Relaxed structures from a DFT study of these cases:
- a Ga vacancy with added 2 H near the interface of SiO2 on the polar faces of GaN
- a Ga vacancy near the interface of SiO2 on the polar faces of GaN

They can include metastable forms and reference structures, such as a clean host or a free molecule. Learned potentials proposed many of the starting structures, and made any amorphous part.

A periodic cell (Ga78H8N75O73Si33, charge +5), relaxed in r2SCAN:
267
Lattice="11.4786 0 0 -0.4415 11.4701 0 0.483 -0.349 25.1699" pbc="T T T"
N 2.272 8.841 0.366
N 8.488 7.047 0.472
N 4.59 11.124 0.517
N 9.397 4.135 0.692
N 6.264 4.826 0.735
N 3.194 5.708 0.702
N 0.112 6.455 0.659
N 5.394 7.953 0.696
N 1.871 0.453 0.793
N 10.295 1.157 0.838
N 7.205 1.889 0.838
N 0.985 3.441 0.803
Ga 7.264 8.516 0.775
N 10.693 9.525 0.774
N 7.719 10.341 0.798
N 4.096 2.703 0.914
Ga 4.01 9.385 1.048
Ga 1.85 7.067 1.181
Ga 10.258 7.698 1.184
Ga 1.004 10.088 1.249
Ga 6.745 0.088 1.3
Ga 3.691 0.868 1.277
Ga 11.132 4.725 1.325
Ga 8.034 5.352 1.262
Ga 4.974 6.095 1.282
Ga 0.538 1.676 1.438
Ga 8.978 2.385 1.402
Ga 2.729 3.945 1.367
Ga 9.462 10.867 1.42
Ga 5.867 3.108 1.454
N 4.036 9.35 3.104
N 8.079 5.447 3.23
N 1.855 7.06 3.184
N 10.247 7.769 3.196
N 0.998 10.066 3.236
N 6.725 0.127 3.278
N 3.657 0.88 3.285
N 2.738 3.931 3.312
N 11.143 4.715 3.304
Ga 5.395 8.083 3.277
N 0.564 1.66 3.38
N 8.94 2.412 3.373
N 5.848 3.144 3.383
N 4.963 6.225 3.385
N 9.426 10.841 3.362
N 7.153 8.53 3.688
Ga 3.072 5.729 3.806
Ga 1.895 0.365 3.925
Ga 6.376 4.896 3.87
Ga 0.098 6.515 3.873
Ga 8.566 7.183 3.859
Ga 2.314 8.817 3.871
Ga 10.732 9.534 3.91
Ga 7.65 10.421 3.882
Ga 4.527 11.091 3.901
Ga 10.289 1.155 3.998
Ga 7.18 1.883 3.984
Ga 4.06 2.653 3.959
Ga 0.976 3.441 3.963
Ga 9.397 4.193 3.954
N 3.129 5.731 5.798
Ga 4.922 6.205 5.785
Ga 7.164 8.543 5.755
N 2.322 8.825 5.846
N 1.887 0.372 5.901
N 7.153 1.913 5.942
N 4.066 2.698 5.934
N 0.977 3.45 5.911
N 9.354 4.234 5.923
N 6.317 4.966 5.865
N 0.109 6.523 5.872
N 8.527 7.223 5.88
N 10.722 9.55 5.888
N 7.625 10.373 5.906
N 4.538 11.099 5.874
N 10.272 1.149 5.962
N 5.377 7.989 6.237
Ga 3.635 0.896 6.547
Ga 0.584 1.658 6.545
Ga 8.929 2.433 6.527
Ga 5.836 3.202 6.536
Ga 2.723 3.968 6.526
Ga 11.14 4.727 6.513
Ga 1.884 7.053 6.471
Ga 10.257 7.794 6.523
Ga 9.403 10.811 6.541
Ga 6.729 0.125 6.56
Ga 8.04 5.5 6.574
Ga 4.004 9.401 6.59
Ga 0.989 10.082 6.569
H 5.451 7.809 7.238
N 1.952 7.06 8.42
N 6.747 0.152 8.538
N 3.648 0.93 8.51
N 0.615 1.667 8.513
N 8.91 2.445 8.471
N 5.827 3.275 8.512
N 2.717 4.017 8.488
N 11.145 4.728 8.475
N 10.242 7.813 8.501
N 4.078 9.407 8.504
N 9.437 10.805 8.507
N 7.994 5.523 8.579
N 1.008 10.08 8.564
N 5.992 8.088 8.908
N 6.997 8.604 8.866
Ga 10.301 1.188 9.034
Ga 0.158 6.535 9.016
Ga 4.034 2.727 9.111
Ga 9.42 4.172 9.149
Ga 1.916 0.394 9.245
Ga 7.157 1.949 9.164
Ga 0.948 3.432 9.213
Ga 2.389 8.822 9.18
Ga 4.519 11.127 9.18
Ga 2.917 5.703 9.313
Ga 10.759 9.556 9.269
Ga 7.744 10.639 9.312
Ga 8.727 7.096 9.375
Ga 6.484 4.761 9.472
H 5.435 7.916 10.659
N 10.233 1.184 10.907
N 0.245 6.54 10.88
N 3.993 2.776 10.989
N 7.123 1.969 11.108
N 9.363 4.223 11.081
N 3.279 5.789 11.132
N 2.394 8.808 11.12
N 0.906 3.441 11.232
N 7.744 10.378 11.185
N 4.533 11.167 11.155
N 1.928 0.423 11.296
N 8.524 7.28 11.251
N 10.791 9.493 11.297
N 6.232 4.958 11.355
Ga 8.934 2.42 11.704
Ga 11.122 4.862 11.655
N 5.463 8.063 11.67
Ga 4.09 9.407 11.68
Ga 6.778 0.185 11.8
Ga 3.737 1.059 11.804
Ga 0.429 1.572 11.77
Ga 1.909 7.044 11.839
Ga 10.401 7.613 11.799
Ga 9.565 10.929 11.78
Ga 5.708 3.084 11.85
Ga 2.719 3.982 11.855
Ga 8.058 5.447 11.889
Ga 1.104 10.059 11.95
Ga 7.317 8.644 12.059
Ga 4.902 6.223 12.19
O 10.622 6.091 13.075
O 10.976 0.387 13.221
O 4.896 2.021 13.245
H 1.719 6.852 13.336
O 8.911 1.989 13.448
H 2.767 4.046 13.372
O 6.182 11.148 13.476
O 8.22 5.289 13.642
O 1.522 9.764 13.658
O 7.562 8.915 13.811
O 4.787 6.246 13.964
Si 9.819 0.971 14.317
Si 9.645 5.599 14.33
Si 7.116 10.325 14.514
O 8.511 11.152 14.768
Si 4.984 2.441 14.875
O 6.089 3.645 14.869
O 3.145 8.062 14.9
O 3.608 10.621 14.934
O 10.241 4.26 14.951
Si 2.412 9.509 14.98
O 3.528 2.942 15.333
Si 3.872 6.657 15.254
O 9.646 6.853 15.329
O 2.738 5.49 15.409
O 10.564 1.709 15.52
O 5.47 1.193 15.75
O 1.011 3.443 15.751
O 6.124 10.231 15.789
Si 10.918 3.222 16.004
Si 2.499 4.002 16.016
O 7.348 5.908 16.025
Si 4.75 11.079 16.011
Si 6.778 4.371 16.173
O 1.546 9.655 16.308
Si 8.508 6.986 16.477
O 4.71 6.824 16.647
O 7.926 3.374 16.707
O 8.198 8.565 16.678
O 10.499 9.911 16.854
O 5.6 4.476 17.282
O 10.349 3.406 17.513
Si 0.49 9.641 17.515
Si 9.036 9.686 17.523
O 4.183 10.834 17.492
O 2.677 4.062 17.588
O 8.114 11.002 17.696
Si 5.238 5.934 17.928
O 9.093 6.489 17.895
Si 8.81 3.244 18.075
O 0.544 8.19 18.247
O 0.869 10.822 18.573
O 6.579 6.438 18.721
O 8.558 1.85 18.823
Si 4.852 -0.135 19.021
Si 7.99 0.351 18.993
Si 2.717 4.863 18.978
O 4.057 5.782 19.009
O 9.403 9.233 19.045
O 6.396 0.314 19.12
O 8.336 4.383 19.134
Si 8.111 5.987 19.087
O 1.425 5.818 19.174
O 3.953 1.193 19.288
Si 0.99 7.331 19.545
O 2.8 3.677 20.047
O 4.025 10.08 20.001
Si 1.167 -0.134 20.111
O 2.281 8.045 20.209
Si 3.09 2.12 20.311
O 8.118 11.119 20.35
O 1.629 1.394 20.37
Si 9.398 10.143 20.395
O 8.569 6.653 20.478
O 11.22 7.241 20.603
O 10.677 11.11 20.581
Si 2.869 9.381 20.897
O 1.667 10.443 21.076
Si 9.762 7.421 21.25
O 9.372 8.98 21.528
O 3.989 2.245 21.661
O 5.37 0.066 22.272
O 3.263 8.934 22.439
Si 4.852 1.499 22.762
O 9.733 6.738 22.759
O 5.735 8.918 23.444
O 6.109 2.237 23.544
O 4.9 4.412 23.532
O 11.105 4.528 23.519
O 2.297 4.986 23.544
O 1.097 7.638 23.454
O 9.665 2.234 23.617
O 6.897 6.458 23.594
O 1.073 1.192 23.705
O 8.45 4.656 23.71
Si 2.252 8.71 23.689
Ga 5.616 10.687 23.667
O 7.388 11.097 23.685
Ga 0.751 5.895 23.835
Si 8.542 6.663 23.835
O 4.23 6.862 23.771
O 1.599 10.196 23.837
O 9.94 10.572 23.781
O 3.696 1.025 23.901
Ga 6.611 4.012 23.917
Ga 10.796 0.865 24.003
Si 9.833 3.762 24.048
Si 5.69 7.482 24.011
O 8.298 8.414 23.999
Si 3.74 5.331 24.05
Si 8.477 10.042 24.124
Si 2.29 0.283 24.182
H 1.46 3.047 24.947
H 11.132 9.298 24.925
H 7.673 1.535 24.979
H 4.65 2.383 25.068

A periodic cell (Ga78H8N75O73Si33, charge +5), relaxed in r2SCAN:
267
Lattice="11.4786 0 0 -0.4415 11.4701 0 0.483 -0.349 25.1699" pbc="T T T"
N 2.261 8.843 0.373
N 8.462 7.175 0.478
N 4.58 11.144 0.551
N 9.38 4.156 0.667
N 6.245 4.847 0.748
N 3.184 5.711 0.707
N 0.095 6.461 0.652
N 1.864 0.45 0.808
N 7.198 1.909 0.847
N 0.977 3.447 0.802
N 5.393 7.973 0.774
N 10.688 9.549 0.786
N 7.713 10.36 0.821
N 10.301 1.179 0.861
N 4.083 2.712 0.909
Ga 3.997 9.402 1.044
Ga 8.022 5.4 1.173
Ga 1.837 7.068 1.169
Ga 10.26 7.722 1.176
Ga 7.257 8.553 1.19
Ga 6.737 0.11 1.311
Ga 3.682 0.881 1.283
Ga 11.112 4.729 1.298
Ga 4.96 6.106 1.264
Ga 0.999 10.091 1.258
Ga 0.542 1.685 1.45
Ga 8.972 2.411 1.386
Ga 5.856 3.125 1.445
Ga 2.72 3.952 1.361
Ga 9.459 10.891 1.431
N 4.011 9.364 3.126
N 8.075 5.468 3.196
N 1.839 7.065 3.18
N 10.239 7.779 3.197
N 0.986 10.072 3.245
N 6.718 0.123 3.297
N 3.643 0.891 3.294
N 2.728 3.934 3.31
N 11.138 4.718 3.292
Ga 5.354 8.086 3.254
N 7.184 8.539 3.286
N 0.556 1.663 3.392
N 8.93 2.421 3.37
N 5.837 3.138 3.377
N 9.408 10.843 3.379
N 4.946 6.241 3.469
Ga 6.377 4.89 3.826
Ga 3.041 5.729 3.811
Ga 8.529 7.219 3.811
Ga 1.886 0.369 3.928
Ga 9.387 4.207 3.91
Ga 0.082 6.52 3.856
Ga 2.296 8.82 3.875
Ga 10.723 9.54 3.905
Ga 7.628 10.379 3.858
Ga 4.511 11.101 3.903
Ga 10.275 1.16 3.989
Ga 7.173 1.882 3.974
Ga 4.051 2.66 3.957
Ga 0.967 3.445 3.957
Ga 4.923 6.226 5.707
N 6.307 4.957 5.828
N 3.123 5.74 5.803
N 8.498 7.248 5.835
N 2.308 8.825 5.846
N 1.875 0.372 5.904
N 7.149 1.912 5.938
N 4.059 2.702 5.933
N 0.975 3.451 5.91
N 9.357 4.231 5.911
N 0.093 6.522 5.865
N 10.71 9.548 5.886
N 7.605 10.35 5.883
N 4.524 11.105 5.875
N 10.262 1.148 5.961
Ga 7.187 8.558 6.046
N 5.386 7.984 6.306
Ga 3.621 0.903 6.549
Ga 0.578 1.658 6.543
Ga 8.92 2.428 6.508
Ga 5.828 3.205 6.525
Ga 2.724 3.977 6.524
Ga 11.143 4.727 6.494
Ga 8.034 5.48 6.455
Ga 1.874 7.052 6.469
Ga 10.255 7.794 6.509
Ga 9.4 10.812 6.529
Ga 6.707 0.133 6.554
Ga 3.979 9.417 6.6
Ga 0.977 10.083 6.572
H 5.35 7.822 7.319
H 6.882 6.435 8.146
N 1.914 7.06 8.411
N 6.737 0.146 8.523
N 3.628 0.939 8.506
N 0.6 1.661 8.512
N 8.895 2.428 8.458
N 5.826 3.255 8.505
N 2.72 4.021 8.486
N 11.152 4.725 8.46
N 7.633 5.817 8.468
N 10.197 7.8 8.491
N 4.02 9.426 8.498
N 9.398 10.779 8.494
N 0.97 10.082 8.558
N 6.897 8.633 8.937
Ga 10.298 1.128 9.036
Ga 0.131 6.544 9.025
Ga 4.027 2.72 9.121
Ga 7.14 1.926 9.177
Ga 0.992 3.412 9.221
Ga 9.618 3.969 9.235
N 5.901 8.12 9.2
Ga 2.354 8.825 9.173
Ga 4.5 11.13 9.171
Ga 1.908 0.383 9.25
Ga 2.902 5.721 9.306
Ga 10.739 9.55 9.277
Ga 7.702 10.59 9.321
Ga 8.675 7.186 9.419
Ga 6.416 4.702 9.532
N 10.227 1.186 10.906
N 0.239 6.543 10.881
N 3.999 2.769 10.997
N 7.117 1.968 11.114
N 9.355 4.228 11.066
N 3.28 5.782 11.112
N 2.393 8.803 11.101
N 4.536 11.155 11.132
N 0.904 3.438 11.227
N 7.75 10.389 11.192
N 1.928 0.417 11.293
N 8.538 7.279 11.283
N 10.794 9.493 11.297
N 6.238 4.934 11.379
Ga 4.168 9.32 11.531
N 5.517 8.074 11.562
Ga 8.915 2.398 11.726
Ga 11.146 4.873 11.674
Ga 6.765 0.166 11.791
Ga 3.747 1.035 11.803
Ga 0.428 1.56 11.779
Ga 1.926 7.05 11.831
Ga 10.408 7.616 11.82
Ga 9.557 10.918 11.794
Ga 5.703 3.078 11.894
Ga 2.737 3.992 11.858
Ga 8.044 5.467 11.899
Ga 1.131 10.047 11.958
Ga 4.935 6.328 12.096
Ga 7.259 8.651 12.053
O 10.639 6.069 13.084
O 10.986 0.393 13.215
O 4.888 2.003 13.254
H 1.711 6.83 13.32
H 2.728 4.033 13.375
O 8.971 2.042 13.475
O 6.243 11.264 13.503
O 8.252 5.228 13.631
O 1.487 9.749 13.677
O 7.611 8.983 13.783
O 4.795 6.21 13.883
Si 9.854 0.989 14.335
Si 9.658 5.579 14.34
Si 7.142 10.371 14.511
O 3.195 8.054 14.837
O 8.54 11.186 14.802
Si 4.991 2.423 14.885
O 6.114 3.612 14.868
O 3.595 10.62 14.948
O 10.252 4.26 14.992
Si 2.426 9.479 14.965
Si 3.918 6.647 15.191
O 3.539 2.943 15.325
O 9.651 6.857 15.305
O 2.772 5.495 15.384
O 10.623 1.709 15.53
O 5.459 1.182 15.774
O 1.033 3.468 15.76
O 6.134 10.233 15.77
Si 10.949 3.222 16.031
Si 2.526 4.017 16.006
O 7.391 5.869 16.011
Si 4.751 11.062 16.015
Si 6.809 4.337 16.172
O 1.577 9.547 16.313
Si 8.529 6.968 16.473
O 4.767 6.808 16.584
O 7.948 3.334 16.713
O 8.209 8.545 16.676
O 10.53 9.869 16.846
O 5.629 4.464 17.276
O 10.371 3.385 17.537
Si 0.516 9.581 17.514
Si 9.062 9.662 17.512
O 4.205 10.799 17.502
O 2.715 4.074 17.575
O 8.155 10.987 17.692
Si 5.276 5.94 17.889
O 9.128 6.466 17.884
Si 8.828 3.219 18.088
O 0.536 8.146 18.281
O 0.92 10.774 18.55
O 6.616 6.442 18.687
O 8.578 1.828 18.841
Si 4.887 -0.175 19.03
Si 8.025 0.321 18.999
Si 2.771 4.866 18.967
O 4.09 5.814 18.97
O 9.423 9.2 19.03
O 6.432 0.266 19.124
O 8.347 4.369 19.13
Si 8.139 5.975 19.079
O 1.469 5.794 19.197
O 4.004 1.162 19.308
Si 1.001 7.293 19.576
O 2.895 3.672 20.023
O 4.054 10.037 20.004
Si 1.202 -0.14 20.07
O 2.269 8.045 20.242
O 1.634 1.406 20.28
Si 3.109 2.103 20.287
Si 9.444 10.113 20.377
O 8.157 11.081 20.351
O 8.592 6.635 20.476
O 10.714 11.096 20.536
O 11.245 7.142 20.645
Si 2.881 9.379 20.909
O 1.714 10.485 21.07
Si 9.784 7.381 21.268
O 9.467 8.955 21.505
O 3.921 2.198 21.692
O 5.369 0.032 22.247
O 3.254 8.933 22.459
Si 4.819 1.445 22.755
O 9.691 6.741 22.809
O 4.913 4.421 23.522
O 11.062 4.525 23.5
O 2.304 5.013 23.546
O 1.085 7.626 23.463
O 6.04 2.181 23.568
O 9.714 2.182 23.604
O 5.692 8.959 23.555
O 1.116 1.209 23.71
O 8.355 4.421 23.652
O 6.962 6.531 23.668
Si 2.233 8.702 23.695
Ga 5.612 10.729 23.694
O 7.802 -0.257 23.774
Ga 0.724 5.876 23.817
O 4.279 6.868 23.814
O 9.929 10.612 23.817
O 3.717 0.943 23.923
Ga 6.605 3.936 23.875
Si 8.535 7.007 23.886
O 8.283 8.596 23.86
O 1.556 10.178 23.851
Ga 10.85 0.871 24.017
Si 9.785 3.725 23.997
Si 3.755 5.342 24.045
Si 5.726 7.512 24.09
Si 2.29 0.256 24.198
Si 8.452 10.148 24.19
H 1.456 3.033 24.946
H 11.121 9.331 24.937
H 7.672 1.526 24.989
H 4.649 2.38 25.061

A periodic cell (Ga78H8N75O73Si33, charge +5), relaxed in r2SCAN:
267
Lattice="11.4786 0 0 -0.4415 11.4701 0 0.483 -0.349 25.1699" pbc="T T T"
N 2.274 8.86 0.396
N 8.449 7.202 0.495
N 4.58 11.127 0.551
N 9.376 4.178 0.687
N 6.231 4.888 0.74
N 3.2 5.744 0.699
N 0.095 6.482 0.674
N 5.397 8.017 0.669
N 1.867 0.467 0.826
N 0.989 3.472 0.821
N 10.697 9.569 0.797
N 7.718 10.364 0.838
N 10.307 1.197 0.881
N 7.191 1.938 0.862
N 4.091 2.733 0.925
Ga 4.039 9.373 1.107
Ga 8.007 5.425 1.176
Ga 1.849 7.082 1.175
Ga 10.248 7.744 1.174
Ga 7.196 8.561 1.236
Ga 6.738 0.126 1.292
Ga 3.698 0.891 1.262
Ga 11.112 4.748 1.305
Ga 4.975 6.204 1.298
Ga 1.011 10.103 1.265
Ga 8.97 2.428 1.387
Ga 2.739 3.994 1.365
Ga 9.459 10.904 1.438
Ga 0.551 1.709 1.46
Ga 5.86 3.175 1.455
N 4.041 9.365 3.147
N 8.063 5.493 3.222
N 1.859 7.077 3.201
N 10.248 7.801 3.208
N 6.727 0.151 3.298
N 3.65 0.913 3.291
N 2.74 3.968 3.33
N 11.139 4.738 3.308
N 4.956 6.263 3.327
N 7.185 8.562 3.274
N 0.996 10.091 3.259
N 0.567 1.69 3.409
N 8.938 2.441 3.38
N 5.846 3.181 3.398
N 9.421 10.867 3.394
Ga 5.358 8.117 3.703
Ga 6.327 4.965 3.826
Ga 3.124 5.769 3.8
Ga 0.097 6.543 3.841
Ga 8.526 7.255 3.799
Ga 7.635 10.392 3.84
Ga 1.898 0.39 3.92
Ga 4.062 2.68 3.943
Ga 9.377 4.234 3.898
Ga 2.317 8.842 3.867
Ga 10.733 9.56 3.904
Ga 4.516 11.118 3.884
Ga 10.283 1.184 3.986
Ga 7.176 1.912 3.962
Ga 0.98 3.476 3.955
N 3.163 5.767 5.822
N 5.378 8.103 5.778
N 1.883 0.391 5.916
N 7.16 1.946 5.939
N 4.072 2.708 5.938
N 0.985 3.475 5.929
N 9.359 4.249 5.915
N 6.292 5.003 5.874
Ga 4.941 6.293 5.934
N 0.096 6.551 5.865
N 8.504 7.28 5.859
N 2.331 8.842 5.861
N 10.729 9.573 5.899
N 7.625 10.378 5.899
N 4.531 11.129 5.871
N 10.274 1.172 5.978
Ga 7.169 8.583 6.021
Ga 8.046 5.508 6.436
Ga 1.879 7.065 6.437
Ga 6.713 0.162 6.521
Ga 3.635 0.906 6.535
Ga 0.588 1.675 6.534
Ga 8.927 2.449 6.502
Ga 5.835 3.227 6.519
Ga 2.752 3.995 6.491
Ga 11.141 4.761 6.464
Ga 10.257 7.823 6.507
Ga 4.082 9.368 6.515
Ga 9.413 10.832 6.524
Ga 1.005 10.093 6.554
H 6.899 6.407 8.143
N 11.139 4.771 8.441
N 1.931 7.048 8.39
N 4.121 9.406 8.438
N 6.73 0.186 8.504
N 3.626 0.929 8.521
N 8.906 2.442 8.472
N 5.83 3.265 8.517
N 2.76 4.036 8.46
N 7.656 5.809 8.494
N 10.202 7.838 8.507
N 9.415 10.795 8.516
N 0.608 1.677 8.55
N 1.016 10.071 8.578
N 6.844 8.648 8.786
N 5.814 8.148 8.913
Ga 10.286 1.143 9.038
Ga 0.137 6.585 9.013
Ga 4.037 2.717 9.117
Ga 1.01 3.492 9.103
Ga 2.43 8.797 9.072
Ga 4.517 11.133 9.148
Ga 1.917 0.363 9.238
Ga 7.146 1.944 9.178
Ga 9.609 4.005 9.218
Ga 7.667 10.574 9.238
Ga 2.931 5.725 9.292
Ga 10.772 9.569 9.302
Ga 8.652 7.225 9.399
Ga 6.414 4.716 9.54
N 0.243 6.605 10.877
N 10.26 1.199 10.954
N 3.998 2.755 10.998
N 2.538 8.692 11.002
N 7.132 1.967 11.13
N 0.945 3.584 11.105
N 9.37 4.227 11.069
N 3.304 5.784 11.104
N 7.666 10.373 11.116
N 4.506 11.156 11.121
N 8.544 7.283 11.274
H 1.887 9.399 11.312
N 10.751 9.537 11.333
N 1.87 0.464 11.438
N 6.243 4.926 11.394
Ga 0.508 1.785 11.457
Ga 11.139 4.934 11.633
N 5.531 8.043 11.583
Ga 4.251 9.32 11.551
Ga 9.405 10.907 11.722
Ga 6.739 0.168 11.783
Ga 3.737 1.034 11.842
Ga 8.921 2.414 11.754
Ga 2.771 4.02 11.835
Ga 1.937 7.027 11.829
Ga 10.401 7.652 11.819
Ga 5.707 3.073 11.893
Ga 8.048 5.475 11.892
Ga 7.252 8.63 12.037
Ga 4.948 6.325 12.123
Ga 0.493 10.557 12.58
O 10.65 6.066 13.083
O 4.895 1.964 13.247
O 10.839 -0.073 13.324
H 1.756 6.825 13.322
O 9.019 1.814 13.435
H 2.675 3.991 13.351
O 6.223 11.189 13.481
O 8.279 5.162 13.613
O 1.575 9.599 13.592
O 7.689 9.001 13.747
O 4.791 6.176 13.907
Si 9.684 5.51 14.328
Si 9.825 0.801 14.399
Si 7.091 10.309 14.53
Si 5.004 2.366 14.885
O 6.131 3.549 14.862
O 10.273 4.151 14.918
O 3.194 8.007 14.922
Si 2.412 9.415 14.997
O 3.52 10.605 14.977
O 8.397 11.17 15.012
Si 3.931 6.589 15.23
O 3.555 2.887 15.326
O 9.676 6.758 15.33
O 10.719 1.595 15.45
O 2.781 5.438 15.399
O 1.055 3.404 15.736
O 6.029 10.098 15.732
O 5.476 1.111 15.754
Si 10.975 3.125 15.975
Si 2.541 3.958 16.015
O 7.407 5.785 16.012
Si 4.71 11.008 16.031
Si 6.82 4.26 16.18
O 1.459 9.525 16.261
Si 8.54 6.884 16.486
O 4.79 6.732 16.613
O 7.955 3.245 16.705
O 8.187 8.456 16.66
O 10.459 9.848 16.864
O 5.638 4.381 17.28
O 10.381 3.269 17.473
Si 0.454 9.569 17.521
Si 8.99 9.592 17.523
O 4.181 10.782 17.524
O 2.718 4.007 17.584
O 8.037 10.88 17.718
Si 5.293 5.851 17.916
O 9.145 6.401 17.896
Si 8.85 3.125 18.071
O 0.515 8.147 18.301
O 0.889 10.782 18.515
O 6.641 6.338 18.707
O 8.603 1.736 18.826
Si 7.978 0.258 19.024
Si 2.755 4.819 18.971
O 4.103 5.728 18.987
O 9.363 9.125 19.032
Si 4.847 -0.176 19.057
O 8.399 4.284 19.114
O 1.469 5.782 19.139
Si 8.172 5.89 19.098
O 6.387 0.285 19.154
O 3.952 1.154 19.313
Si 1.004 7.266 19.577
O 2.817 3.641 20.044
O 4.016 10.036 20.023
Si 1.157 -0.173 20.056
O 2.288 7.997 20.234
O 1.598 1.361 20.312
Si 3.065 2.077 20.321
Si 9.405 10.052 20.374
O 8.102 11.003 20.368
O 8.629 6.549 20.491
O 10.656 11.064 20.474
O 11.262 7.093 20.655
Si 2.851 9.348 20.918
O 1.638 10.408 21.041
Si 9.802 7.326 21.291
O 9.482 8.903 21.499
O 3.896 2.185 21.708
O 5.372 0.058 22.258
O 3.231 8.94 22.464
Si 4.823 1.465 22.78
O 9.705 6.729 22.839
O 5.737 8.95 23.38
O 4.907 4.451 23.499
O 11.076 4.526 23.526
O 2.307 5.037 23.547
O 1.079 7.644 23.49
O 6.033 2.221 23.581
O 9.718 2.194 23.627
O 6.973 6.541 23.632
O 1.121 1.22 23.722
O 8.361 4.428 23.655
Si 2.239 8.709 23.726
Ga 5.608 10.696 23.679
O 7.789 -0.25 23.811
Ga 0.729 5.888 23.839
O 4.274 6.901 23.782
O 8.306 8.614 23.849
O 9.923 10.633 23.825
O 3.723 0.957 23.949
Ga 6.597 3.988 23.898
Si 8.532 7.025 23.901
O 1.568 10.193 23.865
Ga 10.855 0.886 24.037
Si 9.785 3.74 24.013
Si 3.761 5.378 24.043
Si 5.735 7.544 24.035
Si 2.294 0.27 24.218
Si 8.45 10.158 24.211
H 11.128 9.352 24.949
H 7.658 1.566 25.002
H 1.468 3.062 24.965
H 4.669 2.416 25.077
